Within r2SCAN+rVV10, La$_6$SbAs$_3$S$_2$ [C2/m] is found to have a quadrupole coupling size (S) of 0.905 MHz and a highest NQR line (S) of 0.465 MHz.
Within r²SCAN, Ag$_7$In$_2$Ga$_2$ [C2/m] is found to have a quadrupole coupling size (Ga) of 51.2 MHz and a highest NQR line (Ga) of 25.7 MHz.
Within r²SCAN, K2Zn3ScF12 [R-3m] is found to have a quadrupole coupling size (Zn) of 11.1 MHz, a highest NQR line (Zn) of 3.19 MHz, a field gradient Vzz (Sc) of 1.54 ×10²¹ V/m², a field gradient's asymmetry (Sc) of 0.00, a quadrupole coupling size (Sc) of 8.20 MHz and a highest NQR line (Sc) of 1.76 MHz.
Within r²SCAN, Ba$_2$SrIn$_2$ [P4/mbm] is found to have a quadrupole coupling size (Sr) of 31.1 MHz, a highest NQR line (Sr) of 5.17 MHz, a field gradient Vzz (In) of -10.5 ×10²¹ V/m², a field gradient's asymmetry (In) of 0.26, a quadrupole coupling size (In) of 196 MHz and a highest NQR line (In) of 32.5 MHz.
C$_5$H$_4$BrNO$_3$ [Pna2$_1$] was studied in r2SCAN+rVV10, where its quadrupole coupling size (Br) equals 571 MHz and its highest NQR line (Br) equals 286 MHz.
Within r²SCAN, KLuBeF$_6$ [P2$_1$/m] is found to have a quadrupole coupling size (Lu) of 769 MHz, a highest NQR line (Lu) of 153 MHz, a field gradient Vzz (Be) of -0.092 ×10²¹ V/m², a field gradient's asymmetry (Be) of 0.83, a quadrupole coupling size (Be) of 0.117 MHz and a highest NQR line (Be) of 0.065 MHz.
Within r²SCAN, TlPbO(AsO4) [C2/c] is found to have a quadrupole coupling size (As) of 22.0 MHz and a highest NQR line (As) of 12.3 MHz.
K$_2$NbI$_8$ [C2/m] was studied in r2SCAN+rVV10, where its quadrupole coupling size (Nb) equals 24.4 MHz and its highest NQR line (Nb) equals 3.82 MHz.
Within r²SCAN, HfZnGa [P6$_3$/mmc] is found to have a quadrupole coupling size (Zn) of 8.41 MHz, a highest NQR line (Zn) of 2.52 MHz, a field gradient Vzz (Ga) of 3.93 ×10²¹ V/m², a field gradient's asymmetry (Ga) of 0.00, a quadrupole coupling size (Ga) of 16.3 MHz and a highest NQR line (Ga) of 8.13 MHz.
LiNiAlF$_6$ [P4$_2$nm] was studied in r2SCAN+U, where its quadrupole coupling size (Ni) equals 3.07 MHz, its highest NQR line (Ni) equals 1.59 MHz, its field gradient Vzz (Al) equals -0.42 ×10²¹ V/m², its field gradient's asymmetry (Al) equals 0.57, its quadrupole coupling size (Al) equals 1.49 MHz and its highest NQR line (Al) equals 0.423 MHz.
Within r2SCAN+rVV10, RbGeBrF$_2$ [P2$_1$/m] is found to have a quadrupole coupling size (Ge) of 82.8 MHz, a highest NQR line (Ge) of 13.7 MHz, a field gradient Vzz (Br) of 22.2 ×10²¹ V/m², a field gradient's asymmetry (Br) of 0.02, a quadrupole coupling size (Br) of 166 MHz and a highest NQR line (Br) of 82.8 MHz.
Within r²SCAN, BaB$_2$S$_4$ [Cccm] is found to have a quadrupole coupling size (B) of 0.119 MHz and a highest NQR line (B) of 0.060 MHz.
Within r²SCAN, LaAu$_2$InGe [P4/nmm] is found to have a quadrupole coupling size (In) of 105 MHz, a highest NQR line (In) of 17.5 MHz, a field gradient Vzz (Ge) of 1.95 ×10²¹ V/m², a field gradient's asymmetry (Ge) of 0.00, a quadrupole coupling size (Ge) of 9.25 MHz and a highest NQR line (Ge) of 1.54 MHz.
Within r2SCAN+rVV10, C16H13ClOS [Cc] is found to have a quadrupole coupling size (S) of 37.0 MHz, a highest NQR line (S) of 20.4 MHz, a field gradient Vzz (Cl) of 34.1 ×10²¹ V/m², a field gradient's asymmetry (Cl) of 0.14, a quadrupole coupling size (Cl) of 67.4 MHz and a highest NQR line (Cl) of 33.8 MHz.
Within r²SCAN, LaCe2Ge [P21/m] is found to have a quadrupole coupling size (Ge) of 7.98 MHz and a highest NQR line (Ge) of 1.33 MHz.
Within r²SCAN, ScNiRhGe$_3$ [I4/mmm] is found to have a quadrupole coupling size (Ni) of 13.8 MHz, a highest NQR line (Ni) of 6.90 MHz, a field gradient Vzz (Rh) of 3.38 ×10²¹ V/m² and a field gradient's asymmetry (Rh) of 0.00.